the transition state of the gas-phase protolysis Ta((CH3)3CN)(N(CH3)2)3 + N2H4 → Ta((CH3)3CN)(N(CH3)2)2(NH2NH) + HN(CH3)2, singlet path by ωB97X-D3(BJ) => Ta-N distance (breaking bond) 2.26 Å, Ta-N Mayer bond order (breaking bond) 0.55, H-N distance (breaking bond) 1.19 Å, H-N Mayer bond order (breaking bond) 0.57, Ta-N distance (forming bond) 2.28 Å, Ta-N Mayer bond order (forming bond) 0.73
gas-phase protolysis Ta(N(CH3)2)5 + N2H4 → Ta(N(CH3)2)4(NH2NH) + HN(CH3)2 by ωB97X-D3(BJ) => Ta-N distance (new bond in the first product) 2.08 Å, Ta-N Mayer bond order (new bond in the first product) 1.37, Hirshfeld charge on the Ta in the first product 0.69 e, H-N distance (new bond in the second product) 1.01 Å, H-N Mayer bond order (new bond in the second product) 0.98